Simulation summary

According to vdW-DF, the (100) face of K2MnI5 (No. 107) (thickness t = 8.3 Å) has a maximum spin magnetic moment on a single atom of 3.999 μB. At the DFT-HSE06 level, Sr8RuIrO12 (No. 148) shows a maximum spin magnetic moment on a single atom of 2.100 μB. At the DFT (LDA) level, Mg3HfTiMnN6 (C2) shows a maximum spin magnetic moment on a single atom of 2.604 μB. According to DFT-HSE06, an arsenic substitutional on sulfur (As_{S}) in NaLiH2S2 (No. 5) (1 of 8 replaced) (remark: doubtful: the result may have an error that comes from the set-up or the analysis) has a maximum spin magnetic moment on a single atom of 0.100 μB. At the DFT-HSE06 level, the (001) face of Pb2RuBiO6 (No. 14) (thickness t = 4.2 Å) (remark: not the ground state) shows a maximum spin magnetic moment on a single atom of 0.198 μB. According to HISS, the (100) face of Co2AgCu (No. 139) (thickness t = 3.6 Å) (remark: doubtful: the cells may be in different spin or electronic states, so their differences needn't come from the stated change) has a maximum spin magnetic moment on a single atom of 2.010 μB. According to DFT-HSE06, CsRbMgMnF6 (No. 47) has a maximum spin magnetic moment on a single atom of 4.259 μB. At the DFT-r2SCAN level, CaInVF6 (No. 149) shows a maximum spin magnetic moment on a single atom of 1.852 μB. According to DFT (LDA), a two-dimensional crystal of HMnCl3 (No. 2) (2-layer stack) (remark: not the ground state) has a maximum spin magnetic moment on a single atom of 4.578 μB. According to LDA+U, the (10-10) surface of VMoF6 (R-3) (7.4 Å film) has a maximum spin magnetic moment on a single atom of 2.409 μB. At the DD-RSH-CAM level, YMn3Al2Ga2O12 (C2/m) (remark: not the ground state) shows a maximum spin magnetic moment on a single atom of 3.645 μB. At the DFT-PBEsol level, the (110) face of HoOH (No. 216) (thickness t = 9.2 Å) shows a maximum spin magnetic moment on a single atom of 3.833 μB. According to DFT (LDA), LaNiO6I (No. 149) has a maximum spin magnetic moment on a single atom of 1.514 μB. According to DFT-HSE06, a tungsten substitutional on silicon (W_{Si}) in hafnium orthosilicate (No. 141) (1 of 8 replaced) (remark: doubtful: two programs disagree under PBEsol) has a maximum spin magnetic moment on a single atom of 0.862 μB. According to AM05, the (100) face of Ba2NiB2O6 (No. 12) (thickness t = 12.3 Å) has a maximum spin magnetic moment on a single atom of 1.585 μB. According to HISS, the (10-10) face of Fe2Co3Ge (No. 164) (thickness t = 3.4 Å) (remark: doubtful: the result may have an error that comes from the set-up or the analysis) has a maximum spin magnetic moment on a single atom of 3.259 μB. At the DFT-HSE06 level, a manganese substitutional on germanium (Mn_{Ge}) in dinickel germanide (No. 194) (25% Mn doping) shows a maximum spin magnetic moment on a single atom of 4.019 μB. According to DFT-r2SCAN, cesium manganese trichloride (No. 221) has a maximum spin magnetic moment on a single atom of 4.536 μB. According to HISS, the (110) face of NiBiO4 (No. 109) (thickness t = 7.1 Å) has a maximum spin magnetic moment on a single atom of 1.026 μB. According to SOGGA, a manganese substitutional on cobalt (Mn_{Co}) in PdCoGe (No. 189) (1 of 9 replaced) (remark: not the ground state) has a maximum spin magnetic moment on a single atom of 3.784 μB. According to DFT (LDA), a sheet of Mg2VBr6 (C2/m) (2 layers) has a maximum spin magnetic moment on a single atom of 2.533 μB. According to DFT-r2SCAN, NaCuMnSe2 (Cm) has a maximum spin magnetic moment on a single atom of 4.168 μB. According to WC, iron(III) tantalate (No. 12) has a maximum spin magnetic moment on a single atom of 3.972 μB. As measured, FeTaO4 (P42/mnm) has an ordered moment of 2.96 μB (for Fe, 77 K). At the LDA+U level, ScIn2CrO6 (No. 146) shows a maximum spin magnetic moment on a single atom of 2.831 μB. According to DFT-r2SCAN, the (100) surface of triclinic CuWO4 (P-1) (13.9 Å film) (remark: not the ground state) has a maximum spin magnetic moment on a single atom of 0.694 μB. According to DFT (LDA), Cs2CaMnF6 (No. 225) has a maximum spin magnetic moment on a single atom of 4.862 μB. According to r2SCAN+rVV10, MgFeF4 (C2/c) has a maximum spin magnetic moment on a single atom of 3.567 μB. According to DFT-HSE06, the (100) face of BaLaNiRuO6 (No. 82) (thickness t = 8.3 Å) has a maximum spin magnetic moment on a single atom of 1.810 μB. According to HISS, ZrFeCo4 (No. 216) has a maximum spin magnetic moment on a single atom of 3.351 μB. According to DFT-HSE06, the (110) face of elpasolite Rb2NaCrF6 (thickness t = 5.9 Å) has a maximum spin magnetic moment on a single atom of 2.537 μB. At the vdW-DF2 level, a phosphorus substitutional on selenium (P_{Se}) (site 2 of 4) in HfZrSn2Se8 (No. 164) (1 of 24 replaced) shows a maximum spin magnetic moment on a single atom of 0.097 μB. According to HSE03, the (100) face of CaFeO2Cl (No. 12) (thickness t = 18.7 Å) (remark: not the ground state) has a maximum spin magnetic moment on a single atom of 4.048 μB.